Computed values

(001) Sc<sub>5</sub>HfN<sub>4</sub> surface (C2/m), outermost layer Sc, subsurface N and Sc
functional: r²SCAN
workfunction: 3.6 eV

NbP<sub>2</sub>S<sub>6</sub> (P1)
functional: r2SCAN+rVV10
energy cost of exfoliation per unit area (ΔE<sub>exf</sub>): 16.5 meV/Å^2
E<sub>exfol</sub>/atom: 58 meV/atom
single-layer ionisation potential: 5.71 eV
monolayer electron affinity χ: 5.05 eV

(01-12) NaZr<sub>2</sub>AsTe<sub>2</sub> surface (R-3m), outermost layer Te, subsurface Zr
functional: r2SCAN+rVV10
surface energy: 0.7 J/m2

GaTeF (Pm), O<sub>F</sub>, site 1a: 0.7 0 0.79
functional: r2SCAN+rVV10 with HSE06 band edges
(−1/+1) CTL above the VBM: 1.71 eV
(−1/+1) CTL below the CBM: 1.17 eV

(130) CaV<sub>4</sub>O<sub>6</sub> surface (Cmcm), outermost layer half a plane of CaO, subsurface O
functional: r²SCAN
mean of the two principal surface stresses (tension positive): 2.2 N/m

monoclinic HfO2 (P21/c), C on O's site next to Sn on Hf's site
functional: r²SCAN
lowest calculated energy vs. the NN pair (charge -2, separation 4.6 Å): 0.80 eV
lowest calculated energy vs. the NN pair (charge -2, separation 4.92 Å): 0.87 eV

BaPtSi3 (I4mm), (001) surface, ending in half a plane of Ba over Si and, on the other side, ending in half a plane of Ba over Pt
functional: r²SCAN
average surface energy: 0.96 J/m2
average isotropic surface stress (positive = tensile): 0.4 N/m

Sr<sub>2</sub>SnO<sub>4</sub> (Cmce), O<sub>i</sub>
functional: HSE06
(+1/+2) CTL above the VBM: 0.16 eV
(+1/+2) CTL below the CBM: 4.44 eV
(0/+1) CTL above the VBM: 0.93 eV
(0/+1) CTL below the CBM: 3.67 eV
(−2/0) CTL above the VBM: 2.97 eV
(−2/0) CTL below the CBM: 1.63 eV

MgNi3B2 (P6422), dilute Cu solute
functional: r²SCAN
remark: it replaces Ni; with a chemical potential of -0.6 eV for the replaced atom
heat of solution with respect to the pure elemental solute: 0.04 eV

(101) BaAu<sub>2</sub>Al surface (Pnma), outermost layer Ba, subsurface Au
functional: r²SCAN
workfunction: 2.7 eV

W3NiB3 (Cmcm), (130) surface, ending in 2 B over W2B
functional: r²SCAN
surface energy: 3.0 J/m2

SrTiO<sub>3</sub> (R-3c), La<sub>Sr</sub>, in the growth limit that most favours this defect
functional: r2SCAN with HSE06 band edges
remark: By its imaginary polar vibration the perfect crystal would distort at 0 K, and these numbers are for the undistorted form
formation energy at the VBM for charge state +1: -3.27 eV
formation energy at the VBM for charge state 0: 0.14 eV